compound, space group, theory, result
YTiFe4, F-43m, r2SCAN, magnetisation 0.89 T; spin polarisation at Fermi level -30 %
Y8CuAg2, Cm, r2SCAN, magnetisation 0.031 T; spin polarisation at Fermi level -11 %
K2BP2O8, I-42d, r2SCAN, magnetisation 0.061 T; spin polarisation at Fermi level -100 %
Rb2NaMoF6, Fm-3m, r2SCAN+U, magnetisation 0.22 T
PbEuZr2O6, Imm2, r2SCAN, magnetisation 0.58 T
Ba3Ru2O7, Cmmm, r2SCAN+rVV10, magnetisation 0.29 T; spin polarisation at Fermi level -78 %
Cu3MgNi4O12, Im-3, r2SCAN+U, magnetisation 0.19 T; spin polarisation at Fermi level 100 %
TiMnPd14, P4/mmm, r2SCAN, magnetisation 0.28 T; spin polarisation at Fermi level -22 %
FeV3(PO4)6, R3, r2SCAN+U, magnetisation 0.14 T
Ni3S8, R-3, r2SCAN, magnetisation 0.070 T; spin polarisation at Fermi level 27 %
Na2SrWF8, Pmmm, r2SCAN+U, magnetisation 0.15 T
TlEuMo2O8, Pbcn, r2SCAN, magnetisation 0.36 T